Simulation summary

At the r2SCAN+rVV10 shifted to the HSE06 gap level, triclinic C11H12ClFN2O2 (P-1, no. 2) shows a refractive index n (λ → ∞) of 1.74, a high-frequency dielectric constant of 3.02, a refractive index at a wavelength of 589 nm of 1.78, a long-wavelength birefringence of 0.404, a birefringence value (Δn) at λ = 589 nm of 0.453 and a V-number of 23.

According to r2SCAN+rVV10, Fr4IBr3 (Cmmm) has a mean atoms-in-molecules (AIM) basin volume for Fr of 46.8 Å^3, a mean atoms-in-molecules (AIM) basin volume for I of 61.2 Å^3 and a mean atoms-in-molecules (AIM) basin volume for Br of 49.4 Å^3.

At the r2SCAN+rVV10 level, orthorhombic Ag2CuBr2Cl (Cmc2_1, no. 36) shows an Ag 4d PDOS per atom integrated over occupied states of 9.9, a normalized first moment of the occupied Ag 4d projected density of states about the VBM of -3.62 eV, a Cu 3d PDOS per atom integrated over occupied states of 9.8, a normalized first moment of the occupied Cu 3d projected density of states about the VBM of -1.14 eV, a Br 4p PDOS per atom integrated over occupied states of 5.5 and a normalized first moment of the occupied Br 4p projected density of states about the VBM of -3.91 eV.

At the DFT-HSE06 level, tetragonal lithium iridium zinc germanide Li4Ir2ZnGe (P-4m2, no. 115) shows a computed band gap of 0.00 eV.

According to DFT-r2SCAN, tetragonal intermetallic SrAu12 (I4/mmm, no. 139) has a mean ε2 over 800–2500 nm (interband only, no Drude term) of 43.

According to r2SCAN shifted to the HSE06 gap, triclinic Cu3(TeO3)Cl3 (P-1, no. 2) has a refractive index n (λ → ∞) of 2.36, a high-frequency dielectric constant of 5.58, a refractive index at a wavelength of 589 nm of 2.54, a long-wavelength birefringence of 0.777, a birefringence value (Δn) at λ = 589 nm of 1.094 and a direct absorption edge (α = 1 μm⁻¹) of 1.77 eV.

According to DFT-HSE06, trigonal cesium thallium hafnium fluoride CsTlHfF6 (P312, no. 149) has a computed direct gap E_g^dir of 6.42 eV, a computed band gap in the presence of spin-orbit coupling of 6.03 eV and a computed direct band gap with SOC of 6.18 eV.

According to DFT-r2SCAN, NaCl-type holmium arsenide has an interband contribution to ε_2 at 3 eV of 9.4 and an interband contribution to ε_2 at 5 eV of 9.6.

At the r2SCAN+rVV10 level, monoclinic potassium hafnium chloride K2HfCl8 (C2/m, no. 12) shows an average K Bader charge of 0.88 e, an average Hf Bader charge of 2.52 e and an average Cl Bader charge of -0.54 e.

According to DFT-r2SCAN, beta-La2WO6 (P2_12_12_1, no. 19) has a density-of-states mass of conduction electrons of 12 mₑ, a N_c at 300 K of 1e+21 per cm³, a CB1–CB2 separation of 0.00 eV, a m_h* of 9.1 mₑ, a m*_DOS,h of 12 mₑ and a N_V (300 K) of 9.9e+20 per cm³.

According to DFT-r2SCAN, SrPdCuP2 (I-4m2) has an electronic DOS at the Fermi energy of 0.23 per eV per atom.

At the r2SCAN+rVV10 level, rhombohedral K2Hf(OH)6 (R-3, no. 148) shows a Hf quadrupolar coupling constant C_Q (absolute value) of 503 MHz, a highest ν_NQR(Hf) of 108 MHz, an electric field gradient V_zz at O of 10.2 ×10²¹ V/m², an asymmetry parameter of the electric field gradient at O of 0.20, an O quadrupolar coupling constant C_Q (absolute value) of 6.30 MHz and a highest ν_NQR(O) of 1.87 MHz.